First-principles data

a (110)-oriented C15 HfW₂ surface was studied in r2SCAN, where its surface energy equals 3.33 J/m².